Calculations on an Ag atom occupying a Pb lattice site (Ag_Pb) (7-fold site) in Pb₃Zr₂TiO₉ (Cm) (1-in-9 replacement) with SCAN+rVV10 (remark: doubtful: it includes the strain energy of another functional's geometry) yield a substitution energy of 3.39 eV.

With SCAN+rVV10, we obtain for S substituting for I (site 3 of 6) in MgI2 (P3m1) (1 in 24) (remark: doubtful: it includes the strain energy of another functional's geometry) a substitution energy of 1.65 eV.

With r2SCAN, we obtain for a F atom occupying an O lattice site (F_O) (2-fold site) in α-NaVO₃ (C2/c) (1-in-24 replacement) a substitution energy of 0.58 eV.

With HSE06, we obtain for a Ru atom occupying a Co lattice site (Ru_Co) (4-fold site) in Co₅B₂P (Fmmm) (1-in-20 replacement) (remark: doubtful: it includes the strain energy of another functional's geometry) a substitution energy of 0.51 eV.

Calculations on a Li atom occupying a Pd lattice site (Li_Pd) (site 2 of 5) in HfPd₁₂In₃ (P4/mmm) (1-in-24 replacement) with PBEsol yield a substitution energy of -0.49 eV.

With r2SCAN, we obtain for a Cl atom occupying an O lattice site (Cl_O) in Ba₂FeNbO₆ (Fm3̄m) (1-in-24 replacement) (remark: not the ground state; doubtful: the run may have ended in a false, metastable or unconverged electronic or spin state) a substitution energy of 2.66 eV.

Calculations on a Ta atom occupying a Zr lattice site (Ta_Zr) in Zr₂Pd₉Al (P4/mmm) (1-in-4 replacement) with PET-OMAD-S (machine-learned potential) yield a substitution energy of 1.29 eV.

With PBEsol, we obtain for a zinc atom occupying a boron lattice site in BSi₂P (I-42d) (1 in every 10 substituted) a substitution energy of 2.35 eV.

With LDA, we obtain for an As atom occupying a Ru lattice site (As_Ru) (site 2 of 2) in 9R-BaRuO₃ (R3̄m) (1-in-6 replacement) (remark: doubtful: it includes the strain energy of another functional's geometry) a substitution energy of 0.08 eV.

Calculations on a Mn atom occupying an Ir lattice site (Mn_Ir) (11-fold site) in Ir₃Si₂ (P3̄m1) (1-in-18 replacement) with HSE06 (remark: doubtful: it includes the strain energy of another functional's geometry) yield a substitution energy of 1.45 eV.

With PBEsol, we obtain for Hg substituting for In (site 1 of 7) in Ti5In11 (P4mm) (1 in 22) a substitution energy of 0.08 eV.

Calculations on Be substituting for Al in Ga4AlAs5 (I-4) (1 in 4) with r2SCAN (remark: doubtful) yield a substitution energy of 1.09 eV.

Calculations on Cl substituting for Br (4-fold site) in CsAg2Br3 (Cmcm) (1 in 12) with PBEsol yield a substitution energy of -0.05 eV.

With PBEsol, we obtain for a Ti atom occupying a W lattice site (Ti_W) in WPd₃Cu₂ (P4/mmm) (1-in-4 replacement) (remark: doubtful) a substitution energy of -1.14 eV.

Calculations on a Pd atom occupying an Au lattice site (Pd_Au) (12-fold site) in Au₄AgCu₂ (Pbam) (1-in-16 replacement) with PBEsol yield a substitution energy of -0.16 eV.

With r2SCAN, we obtain for Fe substituting for Cu in TiNiCuZn (F-43m) (1 in 8) a substitution energy of 0.14 eV.

Calculations on P substituting for S in MgCdSTe (I212121) (1 in 8) with PBEsol yield a substitution energy of 2.55 eV.

Calculations on a Nb atom occupying a Ti lattice site (Nb_Ti) in Ti₂MoGe₆ (C222) (1-in-8 replacement) with HSE06 (remark: doubtful: it includes the strain energy of another functional's geometry) yield a substitution energy of 0.14 eV.

Calculations on a Cd atom occupying a Pd lattice site (Cd_Pd) in Sr₂PdNiAs₄ (Pm) (1-in-4 replacement) with PBEsol yield a substitution energy of 1.39 eV.

Calculations on a B atom occupying a C lattice site (B_C) (next to 3 Si and 1 Ti) in NbTi₂Si₂C₅ (P3m1) (1-in-15 replacement) with r²SCAN+rVV10 yield a substitution energy of 0.69 eV.

With PBEsol, we obtain for Pt substituting for Rh in RhPd2Cu5 (Fmmm) (1 in 4) a substitution energy of -0.80 eV.

Calculations on a Te atom occupying a Bi lattice site (Te_Bi) (site 1 of 2) in KNaMg₂Bi₂ (P4mm) (1-in-8 replacement) with PBEsol yield a substitution energy of -0.33 eV.

Calculations on a Pb atom occupying a Sn lattice site (Pb_Sn) in K₂TiSnO₆ (P4mm) (1-in-4 replacement) with PET-OMat-S (machine-learned potential) yield a substitution energy of 2.39 eV.

Calculations on a Fe atom occupying a Zr lattice site (Fe_Zr) in 1T-ZrTe₂ (P3̄m1) (1-in-9 replacement) with rVV10 yield a substitution energy of 3.37 eV.